CuGa(SO<sub>4</sub>)<sub>2</sub> [C2/m], holes in the valence band; HSE06 + SOC (remark: The holes are so heavy that they may hop rather than move in bands, which the calculation assumes); thermopower S with 1e+18 carriers/cm³ at 600 K: 819 μV/K; thermopower S with 1e+19 carriers/cm³ at 600 K: 621 μV/K; thermopower S with 1e+20 carriers/cm³ at 600 K: 422 μV/K; thermopower S with 1e+21 carriers/cm³ at 600 K: 219 μV/K
Ag<sub>2</sub>CuAsSe<sub>4</sub> [I-4], n-type carriers; r2SCAN + SOC (remark: The undoped crystal's own electrons and holes change the coefficient by 10 μV/K or more up to 10¹⁹ per cm³ at 300 K, up to 10²⁰ at 600 K and up to 10²⁰ at 900 K, and the second set's often at heavier doping and lower temperature too. Those values hang on the gap, and on giving electrons and holes the same relaxation time. r2SCAN can close a real gap. HSE06 gives these bands a gap of 0.41 eV); thermopower S with 1e+18 carriers/cm³ at 600 K: -28 μV/K; thermopower S with 1e+19 carriers/cm³ at 600 K: -61 μV/K; thermopower S with 1e+20 carriers/cm³ at 600 K: -136 μV/K; thermopower S with 1e+21 carriers/cm³ at 600 K: -65 μV/K
LiY(BH4)4 [P-42m], electrons; r2SCAN + SOC; thermopower S with 1e+18 carriers/cm³ at 600 K: -742 μV/K; thermopower S with 1e+19 carriers/cm³ at 600 K: -544 μV/K; thermopower S with 1e+20 carriers/cm³ at 600 K: -346 μV/K; thermopower S with 1e+21 carriers/cm³ at 600 K: -151 μV/K
Cu2SnSeS2 [Cmc21], holes; r2SCAN + SOC (remark: The undoped crystal's own electrons and holes change the coefficient by 10 μV/K or more up to 10¹⁹ per cm³ at 300 K, up to 10²⁰ at 600 K and up to 10²⁰ at 900 K, and the second set's often at heavier doping and lower temperature too. Those values, of which some even have their sign reversed, hang on the gap, and on giving electrons and holes the same relaxation time. r2SCAN usually makes a gap too narrow. HSE06 gives these bands a gap of 0.60 eV); thermopower S with 1e+18 carriers/cm³ at 600 K: -53 μV/K; thermopower S with 1e+19 carriers/cm³ at 600 K: -11 μV/K; thermopower S with 1e+20 carriers/cm³ at 600 K: 202 μV/K; thermopower S with 1e+21 carriers/cm³ at 600 K: 120 μV/K